DFT results

At the r2SCAN ΔSCF on r2SCAN+rVV10 geometries level, a surface Ni atom (bonded to 4 Si, and to C of the adsorbate; 0.2 Å above the adsorbate-free surface's top heavy atom) beside intact adsorbed Mo(CO)6 on bare NiSi(010), in the setting Pnma, whose b is the shortest axis (coverage 0.89 per nm²) (remark: its lab check passed, but had no case like this; the thin slab distorts; the surface is metastable, as it has a lower form; at best metastable, as a reacted form is lower; a bond of the surface opens) shows a core-level Ni 2p3/2 binding-energy shift (relative to the substrate's own line) of -0.04 eV, an initial-state part of the Ni 2p3/2 shift (relative to the substrate's own line) of -0.03 eV and a final-state (screening) part of the Ni 2p3/2 shift (relative to the substrate's own line) of -0.01 eV.